First-principles data

1. clean Cu(111) surface, surface Cu atom (bonded to 9 Cu, and to Ge of the adsorbate; level with the adsorbate-free surface's top heavy atom) beside intact adsorbed GeH2, surface coverage 1.14 nm⁻²: r²SCAN+rVV10 (remark: at best metastable, as a reacted form is lower) minimum bond distance r_min(Cu–Cu) 2.48 Å, largest bonded Cu–Cu distance 2.62 Å, distance from surface Cu to the bonded Ge atom of the adsorbate 2.41 Å